Computed values

A complex of a boron atom occupying a silicon lattice site and interstitial oxygen (B<sub>Si</sub>–O<sub>i</sub>) in 4H-carborundum [P6<sub>3</sub>mc] (4H polytype, charge 0, C1 but nearly Cs symmetry, atom: the defect's O, with 1 B and 1 C as neighbours) was studied in r2SCAN, where its highest single-atom vibrational wavenumber with all other atoms frozen equals 923 cm⁻¹, its Einstein-oscillator wavenumber ν̃_E for one atom vibrating along its second-stiffest axis in an otherwise rigid lattice equals 513 cm⁻¹ and its lowest principal Einstein frequency of the atom with the rest of the lattice held fixed equals 211 cm⁻¹.
A complex of a gallium atom occupying an aluminum lattice site and a silicon atom occupying an aluminum lattice site (Ga<sub>Al</sub>–Si<sub>Al</sub>) in alpha-aluminium oxide [R-3c] (charge +1, C1 symmetry, atom: the defect's Si, with 6 O as neighbours) was studied in HSE06 at r2SCAN's lattice, where its highest single-atom vibrational wavenumber with all other atoms frozen equals 541 cm⁻¹.
A complex of a silicon atom occupying an aluminum lattice site and the nitrogen vacancy (Si<sub>Al</sub>–V<sub>N</sub>) in 2H-aluminium nitride (charge 0, C3v symmetry, atom: the defect's Si, with 3 N as neighbours) was studied in RPBE at r2SCAN's lattice, where its highest single-atom vibrational wavenumber with all other atoms frozen equals 430 cm⁻¹.
Within r2SCAN, Li on In's site in bixbyite In2O3 [Ia-3] (charge 0, C2 symmetry, atom: the defect's Li, with 6 O as neighbours) is found to have a highest single-atom vibrational wavenumber with all other atoms frozen of 387 cm⁻¹, an Einstein-oscillator wavenumber ν̃_E for one atom vibrating along its second-stiffest axis in an otherwise rigid lattice of 335 cm⁻¹ and a lowest principal Einstein frequency of the atom with the rest of the lattice held fixed of 239 cm⁻¹.
Within r2SCAN, a complex of a calcium atom occupying a hafnium lattice site and a nitrogen atom occupying an oxygen lattice site (Ca<sub>Hf</sub>–N<sub>O</sub>) in monoclinic hafnium dioxide [P2<sub>1</sub>/c] (charge +3, at a 3-fold site of O, C1 symmetry, atom: the defect's N, with 3 O and 3 Hf as neighbours) (remark: the structure may be metastable in r2SCAN) is found to have a highest single-atom vibrational wavenumber with all other atoms frozen of 855 cm⁻¹, an Einstein-oscillator wavenumber ν̃_E for one atom vibrating along its second-stiffest axis in an otherwise rigid lattice of 717 cm⁻¹ and a lowest principal Einstein frequency of the atom with the rest of the lattice held fixed of 619 cm⁻¹.